Simulation summary

Calculations on a (110) thin film of gallium phosphide (about 8 Å thick) with HSE yield an ionization energy of 5.8 eV.

With GGA-PBEsol, we obtain for boron nitride(110) surface (space group F-43m) (10.2 Å film) an ionization energy of 6.7 eV.

Experiment gives AlN (P63mc) an ionisation energy of 9.5 eV (air-exposed epitaxial film, unchanged after sputter and anneal, synchrotron ARUPS). Calculations on wurtzite aluminum nitride(10-10) surface (13.5 Å film) with revTPSS yield an ionization energy of 5.6 eV.

Calculations on ScGaN2(10-10) surface (space group R-3m) (5.4 Å film) with SCAN (remark: doubtful: the cells may differ in a second way, such as a distortion that only some of them made, so their differences needn't come from the stated change) yield an ionization energy of 3.7 eV.

With WC, we obtain for Ga3AsSb2(100) surface (space group Imm2) (4.2 Å film) an ionization energy of 4.9 eV.

As measured, GaSe (phase not stated) has an ionisation energy of 5.4 eV. Calculations on a sheet of δ-GaSe (space group P63mc) (1 layer) with HSE yield an ionization energy of 6.3 eV.

With GGA-PBEsol, we obtain for a (010) film of PbCO3 (about 8 Å thick, with Se for the outermost O) an ionization energy of 5.1 eV.

With GGA-PBE, we obtain for silver selenide(100) surface (space group Cmcm) (9.2 Å film) an ionization energy of 5.5 eV.

With r²SCAN, we obtain for In3NP2(11-20) surface (space group P3m1) (5.9 Å film) an ionization energy of 5.2 eV.

With GGA-PBEsol, we obtain for a (0001) thin film of silica (about 7 Å thick, with Se for the outermost O) an ionization energy of 6.5 eV.

With r²SCAN, we obtain for the (100) surface of In4GaAs2Bi3 (space group I-4m2) (9.2 Å film) an ionization energy of 4.2 eV.

With HSE06@PBE, we obtain for an ultrathin sheet of germanium phosphide (space group C2/m) (2 layers) an ionization energy of 5.1 eV.

Calculations on B2AsSb(11-20) surface (space group R3m) (3.5 Å film) with LDA yield an ionization energy of 5.3 eV.

Calculations on an ultrathin sheet of SnSb2S2Te2 (space group R3m) (1 layer) with HSE (remark: doubtful) yield an ionization energy of 5.4 eV.

Calculations on the (010) surface of YCN (space group C2/m) (5.6 Å film) with GGA-PBEsol yield an ionization energy of 2.4 eV.

With r²SCAN, we obtain for InGa3As3Sb(010) surface (space group Cm) (10.4 Å film) an ionization energy of 5.0 eV.

Calculations on β-GaAlO3(100) surface (11.5 Å film) with PBE0@PBE yield an ionization energy of 8.5 eV.

With r²SCAN, we obtain for an ultrathin sheet of germanium monosulfide an ionization energy of 5.2 eV.

Calculations on an ultrathin sheet of PbSn2O3 (space group P21/m) (1 layer) with rev-vdW-DF2 yield an ionization energy of 5.1 eV.

With r²SCAN, we obtain for hafnium titanate(010) surface (space group Pc) (4.9 Å film) an ionization energy of 8.1 eV.

Calculations on a (0001) film of Si3N4 (about 7 Å thick, with Sb for the outermost N) with GGA-PBEsol yield an ionization energy of 5.1 eV.

Calculations on Ga2AlAs3(11-20) surface (space group P3m1) (4.1 Å film) with SCAN yield an ionization energy of 5.6 eV.

Calculations on the (010) surface of HfSiO4 (space group Cmmm) (9.8 Å film) with PBE0@PBE yield an ionization energy of 8.5 eV.

Calculations on the (11-20) surface of GaBP2 (space group P3m1) (3.5 Å film) with GGA-PBEsol yield an ionization energy of 5.6 eV.